Computed values

KNaTaNbO6 [Pmmm] | SevenNet-0 (machine-learned potential) | shear modulus (Hill average) 100.3 GPa | Young's modulus (Hill average) 253.9 GPa | highest zone-centre vibration of the computed cell 861.5 cm⁻¹ | Poisson's ratio (Hill average) 0.266 | longitudinal speed of sound in a polycrystal 7.545 km/s | transverse speed of sound in a polycrystal 4.262 km/s
ZrS<sub>2</sub>, selenium atom occupying a sulfur lattice site in a sheet, 5.56% Se | HISS | calculated widest gap near the Fermi level 2.490 eV | calculated gap between filled and empty levels 2.490 eV
GaAl<sub>6</sub>N<sub>3</sub>P<sub>4</sub> [R3m], neutral aluminum-site vacancy (site 1 of 6), 42-atom cell, from the pure elements | DFT-LDA (remark: doubtful: it includes the strain energy of another functional's geometry) | formation energy 4.17 eV
ordered Sc<sub>2</sub>Te<sub>0.5</sub>Se<sub>2.5</sub> [C2] | SevenNet-l3i5+D3(BJ) (machine-learned potential) | formation energy -1.61 eV per atom
BaPdZn2 [Cmcm] | r2SCAN-L (remark: doubtful: it includes the strain energy of another functional's geometry) | formation energy -0.46 eV per atom
Ru<sub>2</sub>CoCu<sub>4</sub>Al [R3m], tin atom occupying an aluminum lattice site, 1 in 4 | GGA-PBEsol | substitution energy 1.04 eV
LaRhGa(10-10) slab [P-62m], 12.3 Å film | r2SCAN+SOC (remark: doubtful: it includes the strain energy of another functional's geometry) | surface energy 1.13 J/m²
WP2 [C2/m], Ag substituting for W, 1 in 12 | MACE-MPA-0 (machine-learned potential) | substitution energy 3.15 eV